First-principles data

Crystal, Space group, Case, Method, Remark, Result
Rb2Cu2HfS4, C222, -, AM05, -, frequency of the lowest Γ-point optical mode (negative values denote imaginary frequencies) 50.76 cm^-1
ordered Cd0.75Zn0.25Te, Amm2, -, HSE06 hybrid DFT, -, frequency of the lowest Γ-point optical mode (negative values denote imaginary frequencies) 31.97 cm^-1
Cs2AgBr, R3m, -, HSE06 hybrid DFT, -, calculated Eg^dir 2.278 eV
lucabindiite (KAs4O6Cl), -, -, DFT (PBEsol), -, frequency of the lowest Γ-point optical mode (negative values denote imaginary frequencies) 11.61 cm^-1
MgSiO3, C2/m, "(001) plane strained biaxially by +2.4%, remaining dimensions unchanged", DFT (PBEsol), -, E_strain 10.68 meV atom⁻¹; avg. in-plane stress (+ = tension) 7.067 GPa
Ga4NP2Sb, P3m1, uniaxial strain ∥ [1-100]: +2%, MACE-MPA-0 (machine-learned potential), without LO-TO splitting, highest Γ-point phonon frequency 486 cm^-1
Cu2CdGeSe3Te, Cm, -, vdW-DF3-opt2, -, cell volume per atom 24.6 Å³/atom
LaIn2AuO6, P-1, -, r2SCAN meta-GGA, -, E_form -1.84 eV per atom
Ga2AlNAs2, P3m1, -, SG4, -, E_form -0.09 eV per atom
Cd4ZnS4Se, R3m, +1.2% isotropic strain within the (0001) plane, HSE06 hybrid DFT, -, calculated Eg^dir 2.079 eV
BaSrSn4As4, P2/m, -, r2SCAN+rVV10, -, cell volume per atom 28.3 Å³/atom
In2SiS, R-3m, -, r2SCAN meta-GGA, -, ρ_calc 5.516 g cm⁻³; average nearest-neighbor distance 2.778 Å; unit-cell edge length a 3.880 Å; lattice constant c 20.07 Å; mean distance d_avg of the 6 nearest atoms from the In site 2.796 Å